Computed values

r2SCAN meta-GGA gives orthorhombic Ti8Cd2CuAg (Pmm2, No. 25) a ρ of 6.280 g/cm^3, a mean distance to the closest neighbouring atom of 2.816 Å, an a-axis lattice constant of 2.967 Å, a unit-cell edge length b of 11.69 Å, a c lattice constant of 5.941 Å and a mean Ag–neighbor distance (12 nearest neighbors) of 2.961 Å.

DFT (PBEsol) gives Mn2AgAuCu2Al2 (P-4m2) a ρ of 8.769 g/cm^3, a mean distance to the closest neighbouring atom of 2.634 Å, a mean Au–neighbor distance (8 nearest neighbors) of 2.637 Å and a mean Ag–neighbor distance (8 nearest neighbors) of 2.636 Å.

HSE06 hybrid DFT gives monoclinic Ga2Al3PSb2As2 (C2, No. 5) a ρ of 4.343 g/cm^3, a mean distance to the closest neighbouring atom of 2.482 Å, an a-axis lattice constant of 5.825 Å, a unit-cell edge length b of 29.06 Å, a c lattice constant of 5.826 Å and a cell angle beta (conventional cell) of 90.02 deg.

r2SCAN meta-GGA predicts that monoclinic CaCd3Zn2N2As2 (Pm, No. 6) has a ρ of 6.246 g/cm^3, a mean distance to the closest neighbouring atom of 2.207 Å, an a-axis lattice constant of 6.718 Å, a unit-cell edge length b of 3.746 Å, a c lattice constant of 7.609 Å and a cell angle beta (conventional cell) of 107.8 deg.